InGa₄P₄As [Cm], Zn substitutional on Ga (Zn(Ga)) (site 3 of 4), 1 in 12 / r²SCAN / computed largest eigenvalue gap in the neighborhood of the Fermi level 1.677 eV / computed HOMO-LUMO energy gap ΔEHL 0.000 eV
SnSi₁₀C [Pm], P substitutional on Si (P(Si)) (site 10 of 10), 1 in 40 / AM05 (remark: doubtful: it includes the strain energy of another functional's geometry) / substitution energy E_sub -0.2 eV